- orthorhombic GaAuCu2Se2S2 (Fmm2), periodic 1/1 multilayer: r2SCAN meta-GGA average DOS within approximately ±0.4 eV of the Fermi level 0.569 states/eV per atom
- trigonal BiIn8Sb (P-3m1), periodic 1/1 multilayer: rSCAN (remark: doubtful: differences from other cells or methods may come from unequal k-meshes, smearings or other settings) average DOS within approximately ±0.4 eV of the Fermi level 0.465 states/eV per atom
- tetragonal BiU2SbTe2 (P-4m2), periodic 1/1 multilayer: DFT (PBEsol) average DOS within approximately ±0.4 eV of the Fermi level 2.177 states/eV per atom, DOS spin polarization near EF 86.77 %, largest single-site spin moment (m_max) 2.381 μB
- tetragonal AuTi3 (P4/mmm): DFT (PBEsol) average DOS within approximately ±0.4 eV of the Fermi level 0.968 states/eV per atom
- monoclinic PtNiSrGe (P2/m), periodic 1/1 multilayer: HSE06 hybrid DFT average DOS within approximately ±0.4 eV of the Fermi level 0.383 states/eV per atom
- cubic Sc2B (Fd-3m): MGGAC average DOS within approximately ±0.4 eV of the Fermi level 0.887 states/eV per atom
- orthorhombic SnGaPtBaGe (Aem2), periodic 1/1 multilayer: r2SCAN meta-GGA average DOS within approximately ±0.4 eV of the Fermi level 0.340 states/eV per atom
- tetragonal MnZr4 (I4/m): BEEF-vdW average DOS within approximately ±0.4 eV of the Fermi level 1.181 states/eV per atom
- tetragonal CuCoF4 (P-42_1m), periodic 2/2 multilayer: DFT (PBEsol) average DOS within approximately ±0.4 eV of the Fermi level 0.747 states/eV per atom, DOS spin polarization near EF -89.79 %, largest single-site spin moment (m_max) 2.811 μB
- orthorhombic AuPdTi (Cmme), periodic 2/2 multilayer: vdW-DF-cx average DOS within approximately ±0.4 eV of the Fermi level 0.520 states/eV per atom
- orthorhombic AgTi2Zr2 (Cmme), periodic 2/2 multilayer: r2SCAN meta-GGA (remark: doubtful: the cells may differ in a second way, such as a distortion that only some of them made, so their differences needn't come from the stated change) average DOS within approximately ±0.4 eV of the Fermi level 1.004 states/eV per atom
- alpha-Ti (P63/mmc): DFT-LDA average DOS within approximately ±0.4 eV of the Fermi level 1.273 states/eV per atom
- Zr2Cu2SnSiP2 (P-4m2): MS1 average DOS within approximately ±0.4 eV of the Fermi level 0.178 states/eV per atom
- monoclinic NiCo2Fe2Ir (P2), periodic 1/1 multilayer: TASK average DOS within approximately ±0.4 eV of the Fermi level 0.767 states/eV per atom, DOS spin polarization near EF -58.71 %, largest single-site spin moment (m_max) 3.030 μB
- hexagonal GaTaNb (P6_3/mmc): DFT (PBEsol) average DOS within approximately ±0.4 eV of the Fermi level 0.729 states/eV per atom
- orthorhombic TiZrSiGe (Pmmm), periodic 1/1 multilayer: LAK average DOS within approximately ±0.4 eV of the Fermi level 0.504 states/eV per atom
- orthorhombic FeMn3Nb2Ta2 (Pmm2), periodic 4/4 multilayer: DFT (PBEsol) average DOS within approximately ±0.4 eV of the Fermi level 0.656 states/eV per atom, DOS spin polarization near EF 24.21 %
- TiAlB4 (P6/mmm), 1 + 1 superlattice: r2SCAN+rVV10 average DOS within approximately ±0.4 eV of the Fermi level 0.229 states/eV per atom
- trigonal Mg2Mo2TiZrC2 (P3m1), periodic 2/2 multilayer: HSE06 hybrid DFT average DOS within approximately ±0.4 eV of the Fermi level 0.524 states/eV per atom
- MnGaB (C2/m): r2SCAN+rVV10 average DOS within approximately ±0.4 eV of the Fermi level 0.318 states/eV per atom
- tetragonal CuIrZr4 (P4/mmm): r2SCAN meta-GGA average DOS within approximately ±0.4 eV of the Fermi level 0.703 states/eV per atom
- orthorhombic Al2Ta3Zr (Fmm2): DFT-LDA average DOS within approximately ±0.4 eV of the Fermi level 0.561 states/eV per atom
- NiPdAl (P4/mbm), 1 + 1 superlattice: DFT (PBEsol) average DOS within approximately ±0.4 eV of the Fermi level 0.547 states/eV per atom
- rhombohedral SnNi6Sb (R-3m), periodic 2/2 multilayer: r2SCAN meta-GGA average DOS within approximately ±0.4 eV of the Fermi level 0.614 states/eV per atom
- orthorhombic AlZr2HfN (Cmcm): r2SCAN meta-GGA average DOS within approximately ±0.4 eV of the Fermi level 0.518 states/eV per atom
- orthorhombic ZnZr2N (Cmcm): DFT (PBEsol) average DOS within approximately ±0.4 eV of the Fermi level 0.457 states/eV per atom
- orthorhombic Cr10WMo (Pmmm), periodic 1/1 multilayer: r2SCAN+rVV10 average DOS within approximately ±0.4 eV of the Fermi level 0.670 states/eV per atom
- tetragonal CuHf (P4/nmm): r2SCAN meta-GGA average DOS within approximately ±0.4 eV of the Fermi level 0.504 states/eV per atom
- tetragonal Cu4Mg2CaSr (P4/mmm), periodic 1/1 multilayer: revTPSS average DOS within approximately ±0.4 eV of the Fermi level 0.437 states/eV per atom
- orthorhombic La2MgCN (Cmme), periodic 2/2 multilayer: r2SCAN meta-GGA average DOS within approximately ±0.4 eV of the Fermi level 0.435 states/eV per atom
- MoWPt4Pd4 (P21/m), 2 + 2 superlattice: DFT (PBEsol) average DOS within approximately ±0.4 eV of the Fermi level 0.778 states/eV per atom
- tetragonal InCuY2C (P4/mmm): HSE12s average DOS within approximately ±0.4 eV of the Fermi level 0.511 states/eV per atom